First-principles data

monoclinic Sn₂Ge₂S₃Se [Cm], +2% biaxial strain in the (001) plane, other dimensions held
functional: PBEsol
remark: without LO-TO splitting
highest Γ-point phonon frequency: 230 cm⁻¹